1. SnGe3O8 in C2/m, -1% biaxial strain in the (001) plane: rigid-ion Morse (force field) cell volume per atom 9.9 Å³/atom
2. monoclinic HfZr3Se8 in C2/m, -1.2% uniaxial strain along [100]: PET-OMat-S (machine-learned potential) E_strained − E_unstrained 0.671 meV/atom, uniaxial normal stress (compression negative) -0.689 GPa
3. EuSmAl2 in Pbcm: PBE+U cell volume per atom 26.1 Å³/atom
4. rhombohedral Ta2NbW2C5 in R-3m, -3% biaxial strain in the (0001) plane: PBEsol (0001) out-of-plane strain 2.498 %
5. rhombohedral NbSi6C7 in R3m, on the lattice of GeSi6C7: GFN1-xTB (tight binding) density of states N(E) averaged over approximately EF ± 0.4 eV 0.231 states/eV per atom
6. tetragonal HfMoS5 in I4mm: PBE (remark: without LO-TO splitting) highest Γ-point phonon frequency 500 cm-1
7. tetragonal Zn2SSe in P-4m2, +1.6% biaxial strain in the (110) plane: PBE wavenumber of the lowest-lying optical phonon at the Brillouin zone centre (negative if imaginary) 78.36 cm-1
8. rock-salt KH: PBEsol cell parameter a 5.604 Å, density 1.514 g/cm³, average nearest-neighbor distance 2.802 Å [experimental value: a = 5.7 Å (B1), density 1.47 g/cm³ (B1)]
9. orthorhombic ZrGe3O8 in Cmmm: B3LYP calculated band gap 4.01 eV
10. trigonal Y2PTe2S in P-3m1, at 8 GPa: r²SCAN ΔV/V -9.554 %
11. TaW3 in Cmmm: EAM (force field) wavenumber of the lowest-lying optical phonon at the Brillouin zone centre (negative if imaginary) 78.12 cm-1
12. tetragonal Ba3TaTi2O9 in P4/mmm: r²SCAN (remark: doubtful) spin polarization ratio near the Fermi energy 43.06 %
13. tetragonal GeSc2Te4 in I-4m2: LAK calculated band gap 0.49 eV
14. monoclinic InScO3 in C2/m: PBEsol cell volume per atom 12.6 Å³/atom
15. tetragonal BaSrZr2O6 in P4/mmm: HSE06@PBE calculated band gap 5.09 eV
16. orthorhombic TaWSn2S8 in Pmm2: LDA density of states N(E) averaged over approximately EF ± 0.4 eV 0.388 states/eV per atom
17. WTaTe4, 2D slab, -0.75% biaxial strain in its plane: PBE average nearest-neighbor distance 2.783 Å, geometric thickness (center to center of the outermost atoms) 4.319 Å, shortest Ta–neighbor distance in the first coordination shell 2.769 Å, first-shell Ta bond distance (max.) 2.921 Å
18. orthorhombic HfZrO4 in Pban: HSE06@PBE calculated minimum direct band gap 6.339 eV
19. hexagonal WRh3 in P6_3/mmc: PBE density of states N(E) averaged over approximately EF ± 0.2 eV 0.775 states/eV per atom
20. pyrochlore Y2Hf2O7 in Fd-3m: r²SCAN cell volume per atom 12.9 Å³/atom
21. orthorhombic BeZn2S2Se in Imm2: PET-MAD-S 1.6 (machine-learned potential) (remark: without LO-TO splitting) highest Γ-point phonon frequency 548 cm-1
22. cubic HfSe2 in Pa-3: PBE+D3(BJ) Hill shear modulus 32.43 GPa, total energy relative to the octahedrally coordinated 1T polytype 292.3 meV/atom
23. hexagonal Hf3Ni3GeSi2 in P-62m, at 12 GPa: SCAN density of states N(E) averaged over approximately EF ± 0.2 eV 0.405 states/eV per atom
24. hcp Zn, +1% uniaxial strain along [0001]: LDA density of states N(E) averaged over approximately EF ± 0.2 eV 0.194 states/eV per atom, average Fermi velocity 14.61 10⁵ m/s